compound & method & theoretical band gap of GaN [eV] \\
\hline
gallium nitride/Al$_{0.625}$In$_{0.375}$N on a (0001) ZnO substrate & HSE06 with spin–orbit coupling & 3.04 \\